DFT results

formula	symmetry	theory	remark	formation energy [eV per atom]	experiment
orthorhombic VTaSi	Imma, no. 74	HSE06	doubtful: it includes the strain energy of another functional's geometry	-0.59	-
orthorhombic NiTiB4	Cmmm, no. 65	PBEsol	-	-0.50	-
LaRu2B2	Fddd	TM	-	-0.47	-
WRu3	P63/mmc	TM	doubtful: it includes the strain energy of another functional's geometry	-0.05	-
Ti2HfRh3	P4/mmm	vdW-DF3-opt1	-	-0.80	-
Rb2KInI3Br	Pm	PBEsol	-	-1.41	-
tetragonal Al4Ti2Hf	I4/mmm, no. 139	PET-OMAD-S (machine-learned potential)	-	-0.38	-
tetragonal ZnNiCaSi2	I-4m2, no. 119	PBEsol	-	-0.51	-
monoclinic Cd4Sb3AsBr4	Cm, no. 8	HSE06+D3(BJ)	-	-0.54	-
tetragonal KRb3Te2	P-4m2, no. 115	MS2	doubtful: it includes the strain energy of another functional's geometry	-1.06	-
orthorhombic ZnRh2Mo	Pmmm, no. 47	r²SCAN	-	-0.26	-
tetragonal CoSi2	I4/mcm, no. 140	LDA	doubtful: it includes the strain energy of another functional's geometry	-0.49	CoSi2 (Fm-3m): formation enthalpy = -99 kJ/mol (298 K)